First-principles data

- Cu (111), bare, tricarbonyl(trimethylenemethane)ruthenium adsorbed on a full inhibitor layer of CF3COOH (bound by CF3COOH → C2O2F3* + ½ H2; 6.1 per nm²), lateral cell area: 1.48 nm²: r2SCAN+rVV10 closest C···F contact, C of the molecule to F of an inhibitor 3.11 Å, precursor Ru height above the top non-hydrogen atom of the undisturbed layer 4.4 Å, Bader charge of the adsorbate 0.05 e